Calculated properties

Calculations on a Zn atom (bonded to 4 O; 3.26 Å from the defect) at an O vacancy (charge 0; the missing O was bonded to 2 In and 1 Ga; nearest metals Ga at 1.8 Å, In at 1.8 Å, In at 2.7 Å, Ga at 2.9 Å and Zn at 3.3 Å) in a-InGaZnO4 at a low density of 5.53 g/cm³ with DFT-r2SCAN (remark: not checked against measurements; a learned potential made the glass; with the core hole its sign may differ) yield an initial-state Zn 1s core-level binding energy shift relative to the Zn average in the defect-free film of -0.10 eV and an initial-state ΔBE(Zn 1s) vs. the same atom without the defect of -0.12 eV.